DFT results

* Co₃Si₂Ge (P-3m1, no. 164): MS2 (remark: doubtful: it includes the strain energy of another functional's geometry) ΔE_mix vs. Pm-3m CoSi and Pm-3m CoGe 23.39 meV per atom